According to LAK, Zr3NbC4 in Pm-3m has a density of states within about 0.2 eV of the Fermi level of 0.186 states/eV per atom.

At the AM05 level, HfSTe in P3m1 shows a density of states within about 0.2 eV of the Fermi level of 0.227 states/eV per atom and a mean Fermi velocity of 3.945 10⁵ m/s.

At the DFT (LDA) level, C1 N4 Ti5 in C2/m (strained +0.75% in shear between [001] and [010]) shows a density of states within about 0.2 eV of the Fermi level of 0.334 states/eV per atom, an energy relative to the unstrained cell of 0.391 meV/atom and a shear stress of 1.822 GPa.

At the DFT (LDA) level, Ge4 Ta3 Zr1 in Pmm2 (at the lattice parameters of ZrTa3Si4) shows a density of states within about 0.2 eV of the Fermi level of 0.491 states/eV per atom.

According to DFT-PBEsol, ZrWC2 in P-6m2 has a density of states within about 0.2 eV of the Fermi level of 0.644 states/eV per atom and a mean Fermi velocity of 3.094 10⁵ m/s.

At the DFT (r2SCAN) level, rock-salt AgF (-1% (110) biaxial strain) (remark: doubtful) shows a density of states within about 0.2 eV of the Fermi level of 0.093 states/eV per atom.

At the DFT-PBE level, orthorhombic NiSi in Pnma (strained +1.12% in shear between [100] and [010]) shows a density of states within about 0.2 eV of the Fermi level of 0.287 states/eV per atom, an energy relative to the unstrained cell of 0.603 meV/atom and a shear stress of 1.408 GPa.

At the DFT (r2SCAN) level, RuCo3GeSi3 in R3 shows a density of states within about 0.2 eV of the Fermi level of 0.407 states/eV per atom, a spin polarisation near the Fermi level of -56.57 % and a largest spin moment on one atom of 0.455 μB.

According to DFT-PBEsol, ordered Ta0.5Nb0.5Ga3 in P4/mmm (+3% (001) biaxial strain) has a density of states within about 0.2 eV of the Fermi level of 0.199 states/eV per atom, an energy relative to the unstrained cell of 26.44 meV/atom and a mean in-plane stress, positive in tension of 8.571 GPa.

According to DFT-PBE, Hf1 S4 V1 in P2/m has a density of states within about 0.2 eV of the Fermi level of 0.437 states/eV per atom, a spin polarisation near the Fermi level of 89.64 % and a largest spin moment on one atom of 1.323 μB.

At the DFT-PBEsol level, ordered PdSi0.25Ge0.75 in Pm (at the lattice parameters of Ni4SiGe3) shows a density of states within about 0.2 eV of the Fermi level of 0.220 states/eV per atom.

At the PW91 level, tetragonal WSi2 in I4/mmm (-2.4% (001) biaxial strain) shows a density of states within about 0.2 eV of the Fermi level of 0.105 states/eV per atom, an energy relative to the unstrained cell of 26.34 meV/atom and a mean in-plane stress, positive in tension of -13.05 GPa.

According to DFT-PBE, an ultrathin sheet of Hf1 S2 Se1 Sn2 Te3 has a density of states within about 0.2 eV of the Fermi level of 0.222 states/eV per atom.

Measurements on MnAl (τ, P4/mmm) find an ordered moment of 1.94 μB (for Mn). At the DFT-PBEsol level, MnAl in Pm-3m shows a density of states within about 0.2 eV of the Fermi level of 1.023 states/eV per atom, a mean Fermi velocity of 2.631 10⁵ m/s, a spin polarisation near the Fermi level of -82.85 % and a largest spin moment on one atom of 1.836 μB.

At the DFT (r2SCAN) level, Ag5 Mg3 Y2 in Amm2 shows a density of states within about 0.2 eV of the Fermi level of 0.619 states/eV per atom.

At the rSCAN level, Hg1 Pb1 Se2 in R-3m (at p = 1 GPa) shows a density of states within about 0.2 eV of the Fermi level of 0.134 states/eV per atom.

At the DFT-PBEsol level, C3 Ge1 Si3 Sn1 in P3m1 shows a density of states within about 0.2 eV of the Fermi level of 0.154 states/eV per atom.

At the PW91+SOC level, Nb3RuN4 in P3m1 (+1.5% biaxial strain in the (0001) plane) shows a density of states within about 0.2 eV of the Fermi level of 0.463 states/eV per atom.

At the DFT (LDA) level, ordered Ga0.5In0.5BAs2 in P4/mmm (remark: doubtful) shows a density of states within about 0.2 eV of the Fermi level of 0.495 states/eV per atom.

At the LAK level, AlNbRu6 in P4/mmm (+1.2% biaxial strain in the (001) plane) shows a density of states within about 0.2 eV of the Fermi level of 1.259 states/eV per atom.

At the DFT (r2SCAN) level, NiCu7 in C2/m (+2.4% biaxial strain in the (001) plane) shows a density of states within about 0.2 eV of the Fermi level of 0.350 states/eV per atom.

At the DFT-PBEsol level, Sc6NiTe2 in P-62m (-2.4% uniaxial strain along [11-20], other dimensions held) shows a density of states within about 0.2 eV of the Fermi level of 1.206 states/eV per atom, an energy relative to the unstrained cell of 4.511 meV/atom and a uniaxial stress, positive in tension of -3.160 GPa.

According to DFT (r2SCAN), TiP-type ZrAs has a density of states within about 0.2 eV of the Fermi level of 0.302 states/eV per atom.

According to revTPSS, Cu2 Ni1 Pb1 S4 in I-4 (uniaxial [001] strain of -1.6%) has a density of states within about 0.2 eV of the Fermi level of 0.613 states/eV per atom.